| Crystal | System | Method | Remark | Result |
|---|---|---|---|---|
| F on O's site in amorphous Ga-Zn oxide (Ga:Zn = 5:1) | at an O site originally bonded to Ga at 1.80 Å, Ga at 1.83 Å, Zn at 2.03 Å, Fermi level at the conduction band minimum, against ½F2 and ½O2 | HSE06 (relaxed in HSE06) | a learned potential made the glass; not checked against measurements; one site in one model; the ion has left its site, so it's more like an interstitial near a neutral vacancy | defect formation energy, q = -1 -0.12 eV |
| fluorine-on-oxygen substitutional defect in InGaZnO4 (amorphous) | at an O site originally bonded to Ga at 1.92 Å, Zn at 2.00 Å, Ga at 2.11 Å, In at 2.25 Å, Fermi level at the conduction band minimum, against ½F2 and ½O2 | r2SCAN meta-GGA | a learned potential made the glass; not checked against measurements; one site in one model | defect formation energy, q = +1 -1.12 eV |
| interstitial hydrogen near the SiO2/Si(110) heterointerface | 0.1 Å into the Si from interface 2, bonded to 2 Si at charge +1, bonded to 1 Si at charge -1, Fermi level at the VBM of Si, against H2 molecules | HISS | one site in one model; its depth differs with its charge; not checked against measurements | formation energy (q = +1) 0.34 eV |
| interstitial O in amorphous In-Zn oxide (In:Zn = 1:2) | at a site where it rests at charge 0 as a peroxide ion, with O bonded to Zn at 2.05 Å, Zn at 2.05 Å, Zn at 2.09 Å, and O bonded to Zn at 2.04 Å, In at 2.19 Å, Fermi level at the conduction band minimum, against ½O2 | HISS | a learned potential made the glass; not checked against measurements, and a related check on crystals missed; one site in one model | defect formation energy, q = 0 0.74 eV; defect formation energy, q = -2 -1.22 eV |
| CH3C(O)O adsorbed on the Ru(0001) surface | - | r2SCAN+rVV10//rev-vdW-DF2 | the same calculation in rev-vdW-DF2 missed its lab check | formation energy taking CH4(g), H2O(g) and H2(g) as reference states 1.04 eV |
| CHCHCCHCHCHC adsorbed on the Rh(111) surface | - | rev-vdW-DF2 | this method missed its lab check | E_form using CH4 gas and H2 gas as references 6.17 eV |
| N(CH3)2 adsorbed on the Mo(111) surface | - | optB88-vdW//rev-vdW-DF2 | the same calculation in rev-vdW-DF2 missed its lab check | formation energy taking CH4(g), NH3(g) and H2(g) as reference states 0.47 eV |
| Ir(CH2CHCH) adsorbed on Ir(111) | - | RPBE//rev-vdW-DF2 | the same calculation in rev-vdW-DF2 missed its lab check | E_f [reference phases: Ir(s), CH4(g), H2(g)] 4.49 eV |
| Cl interstitial in amorphous In-Ga-Zn-O (In:Ga:Zn = 10:1:1) | vs. ½Cl2, Fermi level set to the CB edge, relaxed site structure for q = -1: twofold-coordinated chloride, r(Cl–In) = 2.49 Å and 2.54 Å | r2SCAN meta-GGA | a learned potential made the glass; not checked against measurements; one site in one model | defect formation energy, q = -1 -0.84 eV |
| adsorbed AlH(CH3)2Cl on Al-terminated Al3Ti(110) | - | rev-vdW-DF2 | this method missed its lab check | formation energy ΔEf with respect to solid aluminum and gaseous CH4, HCl and H2 -1.24 eV |
| Cl interstitial in amorphous In-Ga-Zn-O (In:Ga:Zn = 1:2:1) | averaged over sites, EF = CBM, ½Cl2 reference | HSE06 (relaxed in HSE06) | a learned potential made the glass; not checked against measurements | defect formation energy, q = -1 -0.94 eV |
| CH3CH2CH2 on Si-terminated MnP-type RhSi(011), axes b < a < c | - | RPBE//rev-vdW-DF2 | the same calculation in rev-vdW-DF2 missed its lab check | E_form using CH4 gas and H2 gas as references 1.90 eV |